Task: estimate the r²SCAN+rVV10 result for C9H6EuN3O7 [P-1].
Answer: magnetisation 0.26 T

Task: estimate the r²SCAN+U result for CoFeO(BO3) warwickite [Pnma].
Answer: magnetisation 0.34 T

Task: estimate the r²SCAN+rVV10 result for Cs<sub>2</sub>CrSe<sub>3</sub> [Cmcm].
Answer: magnetisation 0.12 T and spin polarisation at Fermi level 100 %

Q: What does r²SCAN+rVV10 give for Y6SnSe4 [Cmcm]?
A: The magnetisation is 0.038 T and the spin polarisation at Fermi level is -11 %.

Q: What does r²SCAN+rVV10 give for CsPuSe2 [R-3m]?
A: The magnetisation is 0.43 T.

Task: estimate the r²SCAN+U result for FrNpF<sub>6</sub> [P-1].
Answer: magnetisation 0.14 T

Task: estimate the r²SCAN+U result for PuTiF<sub>7</sub> [P2<sub>1</sub>].
Answer: magnetisation 0.42 T

Task: estimate the r²SCAN+U result for MnGe<sub>2</sub>O<sub>6</sub> [P4<sub>2</sub>/mnm].
Answer: magnetisation 0.42 T

Task: estimate the r2SCAN result for ZrMnSn [P63/mmc].
Answer: magnetisation 0.68 T and spin polarisation at Fermi level -7 %

Q: What does r²SCAN+rVV10 give for K<sub>2</sub>CeYS<sub>4</sub> [P2/m]?
A: The magnetisation is 0.054 T.

Q: What does r2SCAN give for Na3Cd2PtO6 [C2/m]?
A: The magnetisation is 0.079 T and the spin polarisation at Fermi level is -96 %.

Q: What does r²SCAN+rVV10 give for Cs2LiAmBr6 [Fm-3m]?
A: The magnetisation is 0.21 T.

Q: What does r²SCAN+U give for AgNiPd<sub>2</sub>O<sub>6</sub> [C2/m]?
A: The magnetisation is 0.089 T and the spin polarisation at Fermi level is 100 %.

Task: estimate the r2SCAN result for Sc3Si2 [P4/mbm].
Answer: magnetisation 0.072 T and spin polarisation at Fermi level 9 %

Task: estimate the r²SCAN+rVV10 result for Y<sub>5</sub>CuBi<sub>3</sub> [P-62m].
Answer: magnetisation 0.11 T and spin polarisation at Fermi level 19 %

Task: estimate the r2SCAN result for Cs<sub>3</sub>AgCd<sub>2</sub>F<sub>9</sub> [P-3m1].
Answer: magnetisation 0.044 T and spin polarisation at Fermi level -100 %